Computed values

polar orthorhombic Hf0.5Zr0.5O2 (space group 29) with cation-site Ga at 6.25% and compensating O vacancies on 1.56% of the O sublattice, Hf15Zr15Ga2O63 SQS (one configuration), (111) film, in-plane strain +2% biaxial, single domain, long axis labelled 1, polarization axis labelled 3 with its sense taken from the fluorite parent by DFT (r2SCAN) (remark: not checked against measurements; functionals disagree widely) => piezoelectric constant e33 -2.71 C/m²
surface reaction H2O_ads → OH_ads + H_ads on CoSi2(110), Co/Si termination by harmonic transition-state theory on r²SCAN+rVV10//rev-vdW-DF2 (remark: the same calculation in rev-vdW-DF2 missed its lab check on barriers) => log10(kf/s⁻¹) at 200 °C 7.2, log10(kf/s⁻¹) at 300 °C 7.9, log10(kf/s⁻¹) at 400 °C 8.5, base-10 logarithm of the per-site reverse rate constant in s⁻¹ at 300 °C and unit coverages 0.4, common logarithm of the reaction probability per molecule striking the surface from the gas at 300 °C -1.8
freestanding (101)-oriented HfO2 thin film 4 cation layers thick, cut from the ferroelectric orthorhombic Pca2_1 phase, P ∥ c, OH⁻(ads) on the P+ face and H⁺(ads) on the P− face, 1 of each per 36 Å² cell by r²SCAN+rVV10 (remark: not checked against measurements; sensitive to the arrangement of H) => E_vac at the face with positive polarisation charge referenced to E_vac at the face with negative polarisation charge -0.13 eV, IE shift vs. bare film (from bulk Ev, avg. of both faces) 0.02 eV
slab model of the tetragonal HfO2 (101) surface (P42/nmc, free-standing, 6 cation layers), bare slab, Dy-doped in the central layers, 2 Hf replaced and 1 O removed per 45 Å² cell, indexed to a 3.6 × 3.6 × 5.2 Å cell by one-shot HSE06 on r²SCAN+rVV10 orbitals and geometries (remark: not checked against measurements; the doped film is only metastable; the k-mesh can miss a band edge; 4f levels left out) => ionization energy of the surface with the higher vacuum level 7.90 eV, ionization energy of the surface with the lower vacuum level 7.50 eV, E_vac − E_CBM at the surface with the higher vacuum level 2.35 eV, electron affinity Eea of the termination with the lower vacuum energy 1.95 eV, calculated bandgap energy (counting any surface states) 5.55 eV